DFT results

α-cristobalite SiO2(101) with 4.9 single silanols per nm², surface O atom (bonded to Si, and to Al of the adsorbate; 0.3 Å below the adsorbate-free surface's top heavy atom) beside the adsorbed product of the step O-H* + AlMe2(OiPr) → O-AlMe(OiPr)* + CH4, coverage 0.61 per nm²; HSE06 ΔSCF on r2SCAN+rVV10 geometries (remark: its lab check passed, but had no case like this; the product may have lower forms); O 1s BE (vs. E_vac of the adsorbate-free surface, one-point calibration to experiment): 536.70 eV; ΔEB(O 1s) relative to the substrate line: -1.25 eV